Computed values

We ran DD-r2SCAN on a substitutional S impurity at the O site paired with Li in an interstitial position in quartz (silicon(IV) oxide) in P3₂21 (spin magnetic moments of 0 and 1 μB in charge states +1 and 0, respectively) (remark: one charge is never the lowest (negative U); the pair isn't bound at some charges; such values missed their lab check) and found that its Franck-Condon photoionization energy for electron release from charge 0 is 7.07 eV and its Eem^vert (h⁺ capture, initial q = 0) is 3.51 eV. We ran HISS on a substitutional W impurity at the Hf site paired with a Hf vacancy defect in monoclinic hafnium(IV) oxide (spin magnetic moments of 2 and 1 μB in charge states +2 and +1, respectively) (remark: the same atoms are lower as another defect; the pair isn't bound at some charges; the host also self-traps holes; such values missed their lab check) and found that its vertical photoionisation energy for hole release from charge state +2 is 3.21 eV. When an indium–oxygen divacancy in c-diindium trioxide (In site type: 6 × O at mean 2.19 Å, spin polarization 1 μB at q = +2 and 0 μB at q = +1) is calculated with HSE06 hybrid DFT (remark: one charge is never the lowest (negative U); a lower electronic state was found; such energies were too low in their lab check), the Franck-Condon photoionization energy for electron release from charge +1 is 2.40 eV. When a C self-interstitial in zinc-blende carborundum (spin magnetic moments of 1 and 2 μB in charge states +1 and 0, respectively) is calculated with HSE06 hybrid DFT (remark: the spin is unsure; such energies were too low in their lab check), the Franck-Condon photoionization energy for electron release from charge 0 is 1.02 eV and the Eem^vert (h⁺ capture, initial q = 0) is 1.20 eV. We ran HSE06 hybrid DFT on a substitutional La impurity at the Zr site in baddeleyite (zirconium(IV) oxide) (spin magnetic moments of 3 and 2 μB in charge states +2 and +1, respectively) (remark: the same atoms are lower as another defect; the host also self-traps holes; such energies were too low in their lab check) and found that its vertical photoionisation energy for hole release from charge state +2 is 1.59 eV. We ran HISS on a substitutional W impurity at the In site paired with an O self-interstitial in InGaZnO₄ (indium gallium zinc oxide) in P2/m (ordered cation arrangement, at the In site with 6 O nearest neighbours, mean distance 2.19 Å, net magnetization 0 μB in charge state +1 and 1 μB in charge state 0, metastable structure in charge state +1) (remark: such values missed their lab check) and found that its Franck-Condon photoionization energy for electron release from charge 0 is 2.02 eV and its Eem^vert (h⁺ capture, initial q = 0) is 2.03 eV. We ran HSE06 hybrid DFT on a substitutional Os impurity at the Ti site in tetragonal strontium titanium trioxide in I4/mcm (spin magnetic moments of 2 and 1 μB in charge states 0 and -1, respectively) (remark: depends on the cell's size; may include a distortion of the host itself; such energies were too low in their lab check) and found that its Franck-Condon photoionization energy for electron release from charge -1 is 1.21 eV and its Eem^vert (h⁺ capture, initial q = -1) is 2.15 eV. We ran DD-r2SCAN on a substitutional F impurity at the O site in θ-aluminum(III) oxide in C2/m (O site type: 3 × Al at mean 1.79 Å, spin polarization 1 μB at q = 0 and 0 μB at q = -1, metastable minimum used for q = -1) (remark: one charge is never the lowest (negative U); such values missed their lab check) and found that its Franck-Condon photoionization energy for electron release from charge -1 is 3.46 eV and its Eem^vert (h⁺ capture, initial q = -1) is 5.20 eV. We ran HSE06 hybrid DFT on Tc on Si's site in β-Si3N4 in P63/m (net spin 2 μB at charge -5 and 1 μB at charge -6) (remark: an unsure charge correction; such energies were too low in their lab check) and found that its Franck-Condon photoionization energy for electron release from charge -6 is 0.95 eV and its Eem^vert (h⁺ capture, initial q = -6) is 4.82 eV. When a substitutional N impurity at the O site in A-lanthanum sesquioxide (total magnetic moment 0 μB for q = +1 and 1 μB for q = 0, metastable configuration at q = 0) is calculated with r2SCAN meta-GGA (remark: one charge is never the lowest (negative U); such energies were too low in their lab check), the Franck-Condon photoionization energy for electron release from charge 0 is 1.65 eV. We ran HSE06 hybrid DFT on N in an interstitial position in HfZrO₄ (hafnium zirconate) in Pc (total magnetic moment 0 μB for q = +5 and 1 μB for q = +4, metastable configuration at q = +4) (remark: one charge is never the lowest (negative U); an unsure charge correction; a lower structure may be missing; the host also self-traps holes; such energies were too low in their lab check) and found that its vertical photoionisation energy for hole release from charge state +5 is 5.08 eV. When a substitutional Sb impurity at the Cd site in zinc-blende cadmium(II) telluride in F4̄3m (spin magnetic moments of 0 and 1 μB in charge states +1 and 0, respectively) is calculated with HISS (remark: such values missed their lab check), the Franck-Condon photoionization energy for electron release from charge 0 is 1.18 eV and the Eem^vert (h⁺ capture, initial q = 0) is 0.67 eV.